Simulation summary

Within PBEsol on r²SCAN geometries, one impact of a neutral 25 eV Ne atom on pristine W(110) (normal incidence, impact line 0.87 Å from a top W atom and 0.84 Å from another W atom 2.1 Å below the top, slab at 0 K, at peak force on the projectile) (remark: not checked against measurements; one trajectory, not a mean) is found to have a potential energy change ΔE_pot from the resting slab and far-off projectile of 16.89 eV.